DFT results

rev-vdW-DF2//r2SCAN+rVV10 gives the reaction 1/2 Br2(g) → Br(surface) on initially unpassivated gold (100) surface with bromine adsorbed to an areal density of 17.8 atoms/nm² (surface unit cell of 1.34 nm²) (remark: r2SCAN+rVV10 missed its lab check; a rebuilt layer, which a real surface needn't reach) an average reaction energy from zero to this coverage of -0.60 eV and a mean ΔE$_{rxn}$ from 11.9 nm⁻² up to this coverage of -0.30 eV. RPBE//r2SCAN+rVV10 predicts that the reaction HF(g) → F(surface) + 1/2 H2(g) on F-covered NiAl(110) at a coverage of 4.3 F atoms/nm², starting from the clean surface (surface unit cell of 0.92 nm²) (remark: r2SCAN+rVV10 missed its lab check; a rebuilt layer, which a real surface needn't reach) has an average reaction energy from zero to this coverage of -0.90 eV. RPBE//r2SCAN+rVV10 predicts that the reaction H(surface) + HI(g) → I(surface) + H2(g) on H-terminated Ge(111) (one H per top Ge atom) with 4.8 H per nm² replaced by I (surface unit cell of 1.25 nm²) (remark: r2SCAN+rVV10 missed its lab check on metals) has an average reaction energy from zero to this coverage of -0.56 eV and a mean ΔE$_{rxn}$ from 2.4 nm⁻² up to this coverage of -0.35 eV. RPBE//r2SCAN+rVV10 predicts that the reaction OH(surface) + 1/2 F2(g) → F(surface) + 1/2 O2(g) + 1/2 H2(g) on β-Si$_{3}$N$_{4}$(0001) (6.0 OH/nm², 6.0 NH/nm²) after F substitution of 4.0 OH/nm² (surface unit cell of 1.50 nm²) (remark: not checked against measurements; the starting surface has a lower form) has an average reaction energy from zero to this coverage of -0.81 eV. rev-vdW-DF2//r2SCAN+rVV10 gives the reaction O(g) → O(surface) on initially unpassivated copper (110) surface with oxygen adsorbed to an areal density of 11.2 atoms/nm² (surface unit cell of 0.72 nm²) (remark: r2SCAN+rVV10 missed its lab check; a rebuilt layer, which a real surface needn't reach; r2SCAN+rVV10's magnetism here may be an artefact) an average reaction energy from zero to this coverage of -4.77 eV. RPBE//r2SCAN+rVV10 gives the reaction H(g) → H(surface) on H-adsorbed monolayer MoS$_{2}$ at a coverage of 5.7 H nm⁻² (surface unit cell of 1.40 nm²) (remark: not checked against measurements; this coverage is unstable against its neighbours, or a lower structure was missed) an average reaction energy from zero to this coverage of -0.80 eV. rev-vdW-DF2//r2SCAN+rVV10 predicts that the reaction S(g) → S(surface) on initially unpassivated ruthenium (0001) surface with sulfur adsorbed to an areal density of 11.9 atoms/nm² (surface unit cell of 0.76 nm²) (remark: r2SCAN+rVV10 missed its lab check; a rebuilt layer, which a real surface needn't reach) has an average reaction energy from zero to this coverage of -4.78 eV. r2SCAN+rVV10 gives the reaction NH2(surface) + HBr(g) → Br(surface) + NH3(g) on AlN(0001), with NH2 on three in four of the top Al atoms and NH3 on the rest, after replacing 1.0 NH2 per nm² by Br (1.00 nm² cell) (remark: not checked against measurements; the polar slab has an unscreened field) an average reaction energy from zero to this coverage of -0.94 eV. r2SCAN+rVV10 gives the reaction Br(g) → Br(surface) on Br-covered TiN(100) at a coverage of 1.4 Br atoms/nm², starting from the clean surface (surface unit cell of 0.71 nm²) (remark: not checked against measurements) an average reaction energy from zero to this coverage of -3.71 eV. HSE06//r2SCAN+rVV10 predicts that the reaction HF(g) → HF(surface, split or whole) on Si(100)-(2×1):H (one H on each dimer atom) after adsorbing 2.5 HF per nm² (surface unit cell of 1.18 nm²) (remark: r2SCAN+rVV10 missed its lab check on metals; a rebuilt layer, which a real surface needn't reach) has an average reaction energy from zero to this coverage of -1.07 eV and a mean ΔE$_{rxn}$ from 1.7 nm⁻² up to this coverage of -0.92 eV. RPA@PBEsol//r2SCAN+rVV10 predicts that the reaction HF(g) → HF(surface, split or whole) on OH-terminated α-cristobalite SiO$_{2}$(101) (4.9 single Si-OH per nm²) after uptake of 0.6 HF per nm² (surface unit cell of 1.63 nm²) (remark: not checked against measurements) has an average reaction energy from zero to this coverage of -0.92 eV. rev-vdW-DF2//r2SCAN+rVV10 gives the reaction 1/2 I2(g) → I(surface) on initially unpassivated silver (111) surface with iodine adsorbed to an areal density of 6.9 atoms/nm² (surface unit cell of 0.86 nm²) (remark: r2SCAN+rVV10 missed its lab check; a rebuilt layer, which a real surface needn't reach) an average reaction energy from zero to this coverage of -1.16 eV and a mean ΔE$_{rxn}$ from 4.6 nm⁻² up to this coverage of -0.35 eV.